Simulation summary

Task: estimate the r2SCAN result for AlN (space group P63mc) with 1.39% Si occupancy of the Al sites (6.7×10²⁰ Si atoms per cm³) (periodic array of neutral dopants, at the undoped r2SCAN lattice, site symmetry m) (remark: not checked against measurements; another form is close in energy, and other methods may prefer it).
Answer: mean NN distance dNN of Si 1.832 Å, shortest distance from Si to an atom in its first coordination shell 1.802 Å, longest Si nearest-neighbor bond length 1.912 Å, displacement of the Si atom from its ideal lattice site 0.21 Å, total spin moment per impurity 1 μ_B and mean radius R1 of the replaced atom's first coordination shell in the dopant-free host 1.891 Å

Q: What does r2SCAN give for diamond (Fd-3m) with Si on 0.781% of the C sites (1.4×10²¹ cm⁻³) (periodic array of neutral dopants, at the undoped r2SCAN lattice, site symmetry -43m) (remark: not checked against measurements)?
A: The mean NN distance dNN of Si is 1.717 Å, the displacement of the Si atom from its ideal lattice site is 0.00 Å and the mean radius R1 of the replaced atom's first coordination shell in the dopant-free host is 1.541 Å.

Task: estimate the r2SCAN+rVV10 result for γ-InSe in space group R3m with Si on 6.25% of its In sites, N(Si) = 1.1×10²¹ cm⁻³ (bulk layered crystal, periodic array of neutral dopants, site beside 3 Se and 1 In (in its layer's upper half, along z), at the undoped r2SCAN+rVV10 lattice, site symmetry 3m) (remark: not checked against measurements; another form is close in energy, and other methods may prefer it).
Answer: mean NN distance dNN of Si 2.446 Å, shortest distance from Si to an atom in its first coordination shell 2.368 Å, longest Si nearest-neighbor bond length 2.682 Å, displacement of the Si atom from its ideal lattice site 0.13 Å and mean radius R1 of the replaced atom's first coordination shell in the dopant-free host 2.680 Å

Task: estimate the r2SCAN result for α-phase Ga2O3 (space group R-3c) with 3.12% of the Ga atoms replaced by Si (1.3×10²¹ cm⁻³) (periodic array of neutral dopants, at the undoped r2SCAN lattice, site symmetry 3) (remark: not checked against measurements).
Answer: mean NN distance dNN of Si 1.830 Å, shortest distance from Si to an atom in its first coordination shell 1.769 Å, longest Si nearest-neighbor bond length 1.892 Å, displacement of the Si atom from its ideal lattice site 0.12 Å and mean radius R1 of the replaced atom's first coordination shell in the dopant-free host 1.999 Å

Q: What does r2SCAN give for Fd-3m diamond doped to a level of 5.5×10²¹/cm³ by replacing 3.12% of its C with Si (ordered neutral dopants, r2SCAN lattice parameters of the pristine host, site symmetry -43m) (remark: not checked against measurements)?
A: The mean NN distance dNN of Si is 1.718 Å, the displacement of the Si atom from its ideal lattice site is 0.00 Å and the mean radius R1 of the replaced atom's first coordination shell in the dopant-free host is 1.541 Å.